| Compound | System | Functional | Remark | Molybdenum 3d5/2 electron binding energy below the Fermi level after calibration against a single experimental peak [eV] | Molybdenum 3d5/2 core-electron binding energy shift (ΔCEBE) from the same level in the substrate [eV] |
|---|---|---|---|---|---|
| p(2×1)-O/Mo(110) (0.5 ML, threefold hollow) | surface Mo atom (bonded to O and 10 Mo, and to C and O of the adsorbate; 1.1 Å below the adsorbate-free surface's top heavy atom; one of 2 alike) beside reacted Mo(CO)6 (split into C5MoO5 (on Mo and O) and CO (on Mo)), surface coverage 0.89 nm⁻² | PBEsol ΔSCF on r2SCAN+rVV10 geometries | its lab check passed, but had no case like this; other products may be lower | 228.04 | 0.15 |